Q: What does N12 give for IrNi (space group P4/mmm)?
A: The volume per atom is 12.3 Å^3/atom.